BF<sub>3</sub> on clean Si(100)-p(2×2) with buckled dimers, molecular adsorption, coverage 0.85 nm⁻² by rev-vdW-DF2//r²SCAN+rVV10 (remark: the same calculation in r2SCAN+rVV10 missed its lab check; at best metastable, as a reacted form is lower in r2SCAN+rVV10) => adsorption energy (negative if bound) -0.31 eV
dicobalt hexacarbonyl tert-butylacetylene adsorbed on amorphous InGaZnO4 with 6.9 OH per nm², molecular adsorption, coverage 0.43 nm⁻² by rev-vdW-DF2//r²SCAN+rVV10 (remark: not checked against measurements; one small patch, and a learned potential made the glass; the surface is metastable, as it has a lower form) => adsorption energy (negative if bound) -0.76 eV
SiMe4 adsorbed on bare α-Al2O3(0001), molecular adsorption, coverage 0.73 nm⁻² by ωB97M-V//r²SCAN+rVV10 (remark: not checked against measurements) => adsorption energy (negative if bound) -0.80 eV
AsCl<sub>3</sub> adsorbate on the (101) surface of α-cristobalite SiO<sub>2</sub> with a single silanol coverage of 4.9 per nm², molecular adsorption, coverage 0.61 nm⁻² by r²SCAN+rVV10 (remark: this method missed its lab check) => adsorption energy (negative if bound) -0.56 eV
benzotriazole adsorbed on fluorinated monoclinic HfO2(-111), with 18.3 F per nm², molecular adsorption, coverage 0.76 nm⁻² by HSE06-D3//r²SCAN+rVV10 (remark: not checked against measurements; the surface is metastable, as it has a lower form; a bond of the surface opens) => adsorption energy (negative if bound) -1.70 eV
HfCl<sub>4</sub> on C-type (bixbyite) Y<sub>2</sub>O<sub>3</sub>(111) after fluorination to 9.3 F per square nanometre, molecular adsorption, coverage 0.52 nm⁻² by ωB97M-V//r²SCAN+rVV10 (remark: not checked against measurements; one of several forms of this termination) => adsorption energy (negative if bound) -2.86 eV
SiF<sub>2</sub>/C54-TiSi<sub>2</sub>(001), clean surface, molecular adsorption, coverage 0.64 nm⁻² by optB88-vdW (remark: not checked against measurements; the thin slab distorts; the surface is metastable, as it has a lower form; a bond of the surface opens) => adsorption energy (negative if bound) -2.26 eV
CHF3 adsorbed on Ge(100)-(2×1), with one Cl on each dimer atom, coverage 0.78 per nm², intact by HSE06-D3//r²SCAN+rVV10 (remark: not checked against measurements) => adsorption energy (negative if bound) -0.15 eV